First-principles data

tetragonal CuPt2Co in I4/mmm | vdW-DF-C09 | density of states within about 0.2 eV of the Fermi level: 1.237 states/eV per atom | mean Fermi velocity: 2.717 10⁵ m/s | spin polarisation near the Fermi level: -65.36 % | largest spin moment on one atom: 1.904 μB
tetragonal MoNb4 in I4/m, (110) surface plane, film 10.3 angstroms in thickness | mBEEF | density of states within about 0.2 eV of the Fermi level: 1.039 states/eV per atom
Ti4IrCo in P4/mmm, (101) surface, 11.5 Å film | r²SCAN+rVV10 | density of states within about 0.2 eV of the Fermi level: 0.708 states/eV per atom | spin polarisation near the Fermi level: 1.05 % | largest spin moment on one atom: 1.283 μB
rhombohedral Al2Mn2V3 in R-3m, (10-11) surface plane, film 10.6 angstroms in thickness | PBEsol | density of states within about 0.2 eV of the Fermi level: 0.914 states/eV per atom | spin polarisation near the Fermi level: -14.94 % | largest spin moment on one atom: 2.615 μB
orthorhombic Ge2Te2S in Cmc21, (100) surface plane, film 7.7 angstroms in thickness | BEEF-vdW | density of states within about 0.2 eV of the Fermi level: 0.415 states/eV per atom
tetragonal Cu2YbSi2 in I4/mmm, (100) surface plane, film 5.9 angstroms in thickness | r²SCAN+SOC | density of states within about 0.2 eV of the Fermi level: 2.529 states/eV per atom
orthorhombic Mo6NbTaTi in Fmm2 | HSE06 | density of states within about 0.2 eV of the Fermi level: 0.565 states/eV per atom
tetragonal InMnTi2 in P4/mmm | r²SCAN | density of states within about 0.2 eV of the Fermi level: 0.416 states/eV per atom | mean Fermi velocity: 2.594 10⁵ m/s
Ir2Mo, slab cut parallel to the (001) plane, ~11 Å thick ({0001} of the parent hexagonal lattice), outermost Ir replaced by Ni | vdW-DF2 | density of states within about 0.2 eV of the Fermi level: 0.951 states/eV per atom
Ti2VC2 in C2/m | r²SCAN | density of states within about 0.2 eV of the Fermi level: 0.574 states/eV per atom
Ba8Mg in I4/mmm | OFR2 | density of states within about 0.2 eV of the Fermi level: 1.325 states/eV per atom
tetragonal AuNi2Pt3 in P4/mmm | LDA | density of states within about 0.2 eV of the Fermi level: 1.419 states/eV per atom | spin polarisation near the Fermi level: -31.78 % | largest spin moment on one atom: 0.628 μB